When an isolated neutral Cl–Cr atom pair (lowest-lying state found, central collision (b = 0), energy in the centre-of-mass frame) is calculated with scalar-relativistic r2SCAN (remark: not checked against measurements), the distance of closest approach (at 1 eV) is 1.623 Å, the distance of closest approach (at 3 eV) is 1.556 Å, the distance of closest approach (at 10 eV) is 1.405 Å, the distance of closest approach (at 30 eV) is 1.188 Å, the distance of closest approach (at 100 eV) is 0.913 Å and the distance of closest approach (at 300 eV) is 0.699 Å.
We ran scalar-relativistic MP2 on an isolated neutral Be–Ar atom pair (lowest-lying state found, central collision (b = 0), energy in the centre-of-mass frame) (remark: not checked against measurements) and found that its distance of closest approach (at 1000 eV) is 0.2717 Å and its distance of closest approach (at 3000 eV) is 0.1473 Å.
We ran scalar-relativistic PBE0 on an isolated pair of neutral S and Sc atoms (lowest electronic state found, head-on collision, by centre-of-mass energy) (remark: not checked against measurements) and found that its distance of closest approach (at 1000 eV) is 0.4529 Å and its distance of closest approach (at 3000 eV) is 0.2949 Å.
We ran scalar-relativistic r2SCAN on an isolated neutral F–Cu atom pair (lowest-lying state found, central collision (b = 0), energy in the centre-of-mass frame) (remark: not checked against measurements) and found that its distance of closest approach (at 1 eV) is 1.297 Å, its distance of closest approach (at 3 eV) is 1.251 Å, its distance of closest approach (at 10 eV) is 1.147 Å, its distance of closest approach (at 30 eV) is 0.995 Å, its distance of closest approach (at 100 eV) is 0.781 Å and its distance of closest approach (at 300 eV) is 0.579 Å.
When an isolated neutral H–Co atom pair (lowest-lying state found, central collision (b = 0), energy in the centre-of-mass frame) is calculated with scalar-relativistic CCSD(T) (remark: not checked against measurements), the distance of closest approach (at 3 eV) is 0.958 Å, the distance of closest approach (at 10 eV) is 0.789 Å, the distance of closest approach (at 30 eV) is 0.608 Å, the distance of closest approach (at 100 eV) is 0.4223 Å, the distance of closest approach (at 300 eV) is 0.2818 Å and the distance of closest approach (at 1000 eV) is 0.1547 Å.
When an isolated neutral Na–Lu atom pair (lowest-lying state found, central collision (b = 0), energy in the centre-of-mass frame) is calculated with scalar-relativistic PBE0 (remark: not checked against measurements), the distance of closest approach (at 1000 eV) is 0.520 Å and the distance of closest approach (at 3000 eV) is 0.3571 Å.
We ran scalar-relativistic Hartree-Fock on an isolated neutral Lu–Tl atom pair (lowest-lying state found, central collision (b = 0), energy in the centre-of-mass frame) (remark: not checked against measurements; lacks spin-orbit coupling, which matters here) and found that its distance of closest approach (at 1 eV) is 2.366 Å, its distance of closest approach (at 3 eV) is 2.185 Å, its distance of closest approach (at 10 eV) is 1.897 Å, its distance of closest approach (at 30 eV) is 1.596 Å and its distance of closest approach (at 100 eV) is 1.275 Å.
We ran scalar-relativistic MP2 on an isolated neutral Kr–Pt atom pair (lowest-lying state found, central collision (b = 0), energy in the centre-of-mass frame) (remark: not checked against measurements; lacks spin-orbit coupling, which matters here) and found that its distance of closest approach (at 1 eV) is 1.973 Å, its distance of closest approach (at 3 eV) is 1.848 Å, its distance of closest approach (at 10 eV) is 1.654 Å, its distance of closest approach (at 30 eV) is 1.437 Å and its distance of closest approach (at 100 eV) is 1.177 Å.
When an isolated neutral Al–Te atom pair (lowest-lying state found, central collision (b = 0), energy in the centre-of-mass frame) is calculated with scalar-relativistic MP2 (remark: not checked against measurements), the distance of closest approach (at 1 eV) is 1.823 Å, the distance of closest approach (at 3 eV) is 1.745 Å, the distance of closest approach (at 10 eV) is 1.576 Å, the distance of closest approach (at 30 eV) is 1.334 Å, the distance of closest approach (at 100 eV) is 1.030 Å and the distance of closest approach (at 300 eV) is 0.790 Å.
When an isolated pair of neutral N and Tl atoms (lowest electronic state found, head-on collision, by centre-of-mass energy) is calculated with scalar-relativistic ωB97M-V (remark: not checked against measurements), the distance of closest approach (at 300 eV) is 0.693 Å, the distance of closest approach (at 1000 eV) is 0.4831 Å and the distance of closest approach (at 3000 eV) is 0.3229 Å.
We ran scalar-relativistic MP2 on an isolated neutral Cr–Pb atom pair (lowest-lying state found, central collision (b = 0), energy in the centre-of-mass frame) (remark: not checked against measurements) and found that its distance of closest approach (at 300 eV) is 0.894 Å and its distance of closest approach (at 1000 eV) is 0.657 Å.
When an isolated neutral Ge–I atom pair (lowest-lying state found, central collision (b = 0), energy in the centre-of-mass frame) is calculated with scalar-relativistic r2SCAN (remark: not checked against measurements), the distance of closest approach (at 1000 eV) is 0.660 Å and the distance of closest approach (at 3000 eV) is 0.4678 Å.
We ran scalar-relativistic LDA on an isolated neutral N–Mo atom pair (lowest-lying state found, central collision (b = 0), energy in the centre-of-mass frame) (remark: not checked against measurements) and found that its distance of closest approach (at 1000 eV) is 0.4185 Å and its distance of closest approach (at 3000 eV) is 0.2717 Å.
When an isolated pair of neutral Sb atoms (lowest electronic state found, head-on collision, by centre-of-mass energy) is calculated with scalar-relativistic ωB97M-V (remark: not checked against measurements), the distance of closest approach (at 1000 eV) is 0.737 Å and the distance of closest approach (at 3000 eV) is 0.531 Å.
We ran scalar-relativistic Hartree-Fock on an isolated neutral Si–Co atom pair (lowest-lying state found, central collision (b = 0), energy in the centre-of-mass frame) (remark: not checked against measurements) and found that its distance of closest approach (at 1 eV) is 1.896 Å, its distance of closest approach (at 3 eV) is 1.736 Å, its distance of closest approach (at 10 eV) is 1.452 Å, its distance of closest approach (at 30 eV) is 1.159 Å, its distance of closest approach (at 100 eV) is 0.888 Å and its distance of closest approach (at 300 eV) is 0.675 Å.
When an isolated neutral Ti–Nb atom pair (lowest-lying state found, central collision (b = 0), energy in the centre-of-mass frame) is calculated with scalar-relativistic LDA (remark: not checked against measurements), the distance of closest approach (at 1000 eV) is 0.575 Å and the distance of closest approach (at 3000 eV) is 0.3957 Å.